Compound & System & Functional & Remark & Result \\
\hline
an adlayer of atomic C on W(110) & 1.14 nm² cell & optB88-vdW//rev-vdW-DF2 & the surface itself rearranges & E_f per adsorbate at 7.0 nm⁻² (average, referenced to CH4(g) and H2(g)) 0.87 eV; E_f per adsorbate at 10.5 nm⁻² (average, referenced to CH4(g) and H2(g)) 1.02 eV; E_f per adsorbate at 12.3 nm⁻² (average, referenced to CH4(g) and H2(g)) 1.13 eV; E_f per adsorbate at 13.2 nm⁻² (average, referenced to CH4(g) and H2(g)) 1.19 eV \\
overlayer of SiH on Si-terminated TiSi(210) (b < c < a setting) & 0.97 nm² cell & RPBE//rev-vdW-DF2 & not checked against measurements & E_f per adsorbate at 14.4 nm⁻² (average, referenced to SiH4(g) and H2(g)) 0.15 eV; E_f per adsorbate at 15.4 nm⁻² (average, referenced to SiH4(g) and H2(g)) 0.26 eV \\
Si-terminated (210) surface of HfSi (indexed with b < c < a) with a layer of adsorbed H atoms & 1.07 nm² cell & RPBE//rev-vdW-DF2 & not checked against measurements & ΔE_f per adsorbate at 16.8 nm^-2 vs. H2(g), mean 0.04 eV; ΔE_f per adsorbate at 20.6 nm^-2 vs. H2(g), mean 0.10 eV \\
Si-terminated hexagonal MoSi2(10-11) covered with atomic phosphorus & 1.07 nm² cell & optB88-vdW//rev-vdW-DF2 & not checked against measurements & E_f per adsorbate at 0.9 nm⁻² (average, referenced to PH3(g) and H2(g)) -1.18 eV; E_f per adsorbate at 3.7 nm⁻² (average, referenced to PH3(g) and H2(g)) -1.02 eV; E_f per adsorbate at 5.6 nm⁻² (average, referenced to PH3(g) and H2(g)) -0.90 eV \\
Si adatom overlayer on Co/Si-terminated CoSi2(110) & 1.21 nm² cell & optB88-vdW//rev-vdW-DF2 & not checked against measurements & E_f per adsorbate at 0.8 nm⁻² (average, referenced to SiH4(g) and H2(g)) -0.13 eV; E_f per adsorbate at 12.4 nm⁻² (average, referenced to SiH4(g) and H2(g)) -0.23 eV; E_f per adsorbate at 14.8 nm⁻² (average, referenced to SiH4(g) and H2(g)) -0.22 eV \\
adlayer of CN on the Si-terminated (011) surface of MnP-type RhSi (lattice parameters b < a < c) & 1.58 nm² cell & optB88-vdW//rev-vdW-DF2 & not checked against measurements; the surface itself rearranges; at best metastable in rev-vdW-DF2; may be far too high, as forms that rebuild the surface were set aside & adlayer formation energy per adsorbate at 12.6 nm⁻², from CH4(g), NH3(g) and H2(g) 3.14 eV \\
layer of O adatoms on the (10-15) surface of Ru & 1.35 nm² cell & r²SCAN+rVV10//rev-vdW-DF2 & - & ΔE_f per adsorbate at 0.7 nm^-2 vs. O2(g), mean -3.31 eV; ΔE_f per adsorbate at 3.0 nm^-2 vs. O2(g), mean -3.21 eV; ΔE_f per adsorbate at 5.9 nm^-2 vs. O2(g), mean -2.90 eV; ΔE_f per adsorbate at 8.9 nm^-2 vs. O2(g), mean -2.67 eV; ΔE_f per adsorbate at 11.8 nm^-2 vs. O2(g), mean -2.51 eV; ΔE_f per adsorbate at 13.3 nm^-2 vs. O2(g), mean -2.40 eV \\
an adlayer of atomic I on Al-terminated Al3Ta(110) & 1.4 nm² cell & rev-vdW-DF2 & not checked against measurements & ΔE_f per adsorbate at 6.5 nm^-2 vs. I2(g), mean -1.43 eV \\
SiCl on Mo(321) & 1.11 nm² cell & RPBE//rev-vdW-DF2 & at best metastable in rev-vdW-DF2 & adlayer formation energy per adsorbate at 0.9 nm⁻², from SiH4(g), HCl(g) and H2(g) -2.33 eV; adlayer formation energy per adsorbate at 2.7 nm⁻², from SiH4(g), HCl(g) and H2(g) -2.27 eV; adlayer formation energy per adsorbate at 3.6 nm⁻², from SiH4(g), HCl(g) and H2(g) -2.12 eV; adlayer formation energy per adsorbate at 5.4 nm⁻², from SiH4(g), HCl(g) and H2(g) -2.02 eV; adlayer formation energy per adsorbate at 10.8 nm⁻², from SiH4(g), HCl(g) and H2(g) -1.22 eV \\
adlayer of atomic Ni on Ni-terminated δ-Ni2Si(100) (axes b < a < c) & 1.05 nm² cell & optB88-vdW//rev-vdW-DF2 & not checked against measurements; lies above a mixture of thinner and denser layers in rev-vdW-DF2 & average formation energy per adsorbate with respect to solid Ni, 7.6 adsorbates/nm² 0.25 eV; average formation energy per adsorbate with respect to solid Ni, 11.5 adsorbates/nm² 0.30 eV; average formation energy per adsorbate with respect to solid Ni, 13.4 adsorbates/nm² 0.28 eV; average formation energy per adsorbate with respect to solid Ni, 17.2 adsorbates/nm² 0.23 eV \\
atomic Cl adlayer on the Sc/Si-terminated ScSi(010) surface (c < a < b) & 1.16 nm² cell & RPBE//rev-vdW-DF2 & not checked against measurements; the program warned about an electronic state & ΔE_f per adsorbate at 0.9 nm^-2 vs. Cl2(g), mean -3.18 eV; ΔE_f per adsorbate at 3.4 nm^-2 vs. Cl2(g), mean -3.07 eV; ΔE_f per adsorbate at 5.2 nm^-2 vs. Cl2(g), mean -2.88 eV; ΔE_f per adsorbate at 6.9 nm^-2 vs. Cl2(g), mean -2.74 eV; ΔE_f per adsorbate at 7.7 nm^-2 vs. Cl2(g), mean -2.53 eV \\
an adlayer of SiCl on Si/Ti-terminated C54-TiSi2(131) (axes a < b < c) & 1.11 nm² cell & r²SCAN+rVV10//rev-vdW-DF2 & not checked against measurements; at best metastable in rev-vdW-DF2 & adlayer formation energy per adsorbate at 0.9 nm⁻², from SiH4(g), HCl(g) and H2(g) -1.91 eV; adlayer formation energy per adsorbate at 10.9 nm⁻², from SiH4(g), HCl(g) and H2(g) -1.05 eV \\
layer of adsorbed CH2CHCH2 on Ni/Si-terminated NiSi(010) (lattice parameters b < a < c) & 1.16 nm² cell & rev-vdW-DF2 & not checked against measurements; the surface itself rearranges & E_f per adsorbate at 1.7 nm⁻² (average, referenced to CH4(g) and H2(g)) 1.61 eV \\
an adlayer of atomic N on Ir(211) & 1.09 nm² cell & r²SCAN+rVV10//rev-vdW-DF2 & the surface itself rearranges & ΔE_f per adsorbate at 11.0 nm^-2 vs. N2(g), mean 0.15 eV; ΔE_f per adsorbate at 13.7 nm^-2 vs. N2(g), mean 0.46 eV; ΔE_f per adsorbate at 16.4 nm^-2 vs. N2(g), mean 0.71 eV; ΔE_f per adsorbate at 17.4 nm^-2 vs. N2(g), mean 0.77 eV \\
an adlayer of atomic F on Si-terminated ZrSi2(021) (axes c < a < b) & 0.92 nm² cell & r²SCAN+rVV10//rev-vdW-DF2 & not checked against measurements & ΔE_f per adsorbate at 1.1 nm^-2 vs. F2(g), mean -4.43 eV \\
HfN(100) slab with Hf/N termination and a CHC adsorbate layer & 1.03 nm² cell & rev-vdW-DF2 & not checked against measurements & E_f per adsorbate at 2.9 nm⁻² (average, referenced to CH4(g) and H2(g)) 3.16 eV; E_f per adsorbate at 4.9 nm⁻² (average, referenced to CH4(g) and H2(g)) 3.23 eV; E_f per adsorbate at 5.8 nm⁻² (average, referenced to CH4(g) and H2(g)) 3.24 eV; E_f per adsorbate at 6.8 nm⁻² (average, referenced to CH4(g) and H2(g)) 3.27 eV \\
adsorbed O atoms on the Si-terminated PtSi(011) facet (b < a < c setting) & 1.58 nm² cell & RPBE//rev-vdW-DF2 & not checked against measurements; the surface itself rearranges; lies above a mixture of thinner and denser layers in rev-vdW-DF2; may be far too high, as forms that rebuild the surface were set aside & ΔE_f per adsorbate at 10.1 nm^-2 vs. O2(g), mean -2.42 eV \\
adlayer of dmap on Cu(111) & 1.41 nm² cell, dmap: 1-dimethylamino-2-propoxide & optB88-vdW//rev-vdW-DF2 & not checked against measurements; the surface itself rearranges; a forced packing, past saturation & adsorbate formation energy, averaged over the adlayer at 5.7/nm², with respect to CH4(g), H2O(g), NH3(g) and H2(g) 5.26 eV \\
atomic carbon on Al-terminated gamma-TiAl(110) & 1.37 nm² cell & optB88-vdW//rev-vdW-DF2 & not checked against measurements; the surface itself rearranges & E_f per adsorbate at 2.2 nm⁻² (average, referenced to CH4(g) and H2(g)) 1.10 eV; E_f per adsorbate at 11.0 nm⁻² (average, referenced to CH4(g) and H2(g)) 1.23 eV; E_f per adsorbate at 11.7 nm⁻² (average, referenced to CH4(g) and H2(g)) 1.24 eV \\
atomic H adlayer on Si-terminated Mo3Si(110) & 1.35 nm² cell & RPBE//rev-vdW-DF2 & not checked against measurements; at best metastable in rev-vdW-DF2 & ΔE_f per adsorbate at 20.7 nm^-2 vs. H2(g), mean 0.01 eV \\
adlayer of iPr-amd on Al-terminated θ-CuAl2(001) & 1.83 nm² cell, iPr-amd: N,N'-diisopropylacetamidinate & r²SCAN+rVV10//rev-vdW-DF2 & not checked against measurements & adlayer formation energy per adsorbate at 0.5 nm⁻², from CH4(g), NH3(g) and H2(g) 5.66 eV; adlayer formation energy per adsorbate at 1.1 nm⁻², from CH4(g), NH3(g) and H2(g) 5.65 eV; adlayer formation energy per adsorbate at 1.6 nm⁻², from CH4(g), NH3(g) and H2(g) 5.73 eV; adlayer formation energy per adsorbate at 2.2 nm⁻², from CH4(g), NH3(g) and H2(g) 6.30 eV \\
Sc adatom overlayer on Al/Sc-terminated Al3Sc(111) & 1.16 nm² cell & RPBE//rev-vdW-DF2 & not checked against measurements; at best metastable in rev-vdW-DF2; lies above a mixture of thinner and denser layers in rev-vdW-DF2; the program warned about an electronic state & average formation energy per adsorbate with respect to solid Sc, 12.1 adsorbates/nm² 0.23 eV \\
F adlayer on the mixed Al/Ni-terminated NiAl(110) surface & 0.94 nm² cell & r²SCAN+rVV10//rev-vdW-DF2 & not checked against measurements; the surface itself rearranges; at best metastable in rev-vdW-DF2; may be far too high, as forms that rebuild the surface were set aside & ΔE_f per adsorbate at 16.0 nm^-2 vs. F2(g), mean -4.01 eV \\
NH on Rh(111) & 1.01 nm² cell & RPBE//rev-vdW-DF2 & - & E_f per adsorbate at 15.9 nm⁻² (average, referenced to NH3(g) and H2(g)) 1.55 eV \\
an adlayer of atomic Ti on Si/Ti-terminated Ti5Si3(0001) & 1.44 nm² cell & rev-vdW-DF2 & not checked against measurements; lies above a mixture of thinner and denser layers in rev-vdW-DF2 & average formation energy per adsorbate with respect to solid Ti, 6.9 adsorbates/nm² 0.04 eV; average formation energy per adsorbate with respect to solid Ti, 8.3 adsorbates/nm² 0.08 eV; average formation energy per adsorbate with respect to solid Ti, 9.7 adsorbates/nm² 0.09 eV; average formation energy per adsorbate with respect to solid Ti, 11.1 adsorbates/nm² 0.09 eV \\
O adlayer on the mixed Al/Co-terminated CoAl(110) surface & 0.91 nm² cell & optB88-vdW//rev-vdW-DF2 & not checked against measurements; the surface itself rearranges; at best metastable in rev-vdW-DF2; the program warned about an electronic state; may be far too high, as forms that rebuild the surface were set aside & ΔE_f per adsorbate at 15.4 nm^-2 vs. O2(g), mean -3.35 eV \\
layer of B adatoms on the (111) surface of Ni & 0.85 nm² cell & optB88-vdW//rev-vdW-DF2 & not checked against measurements; the surface itself rearranges & E_f per adsorbate at 7.1 nm⁻² (average, referenced to BH3(g) and H2(g)) -1.22 eV \\
an adlayer of CN on Si-terminated TaSi2(10-12) & 1.53 nm² cell & r²SCAN+rVV10//rev-vdW-DF2 & not checked against measurements; the surface itself rearranges; at best metastable in rev-vdW-DF2 & adlayer formation energy per adsorbate at 9.2 nm⁻², from CH4(g), NH3(g) and H2(g) 2.75 eV \\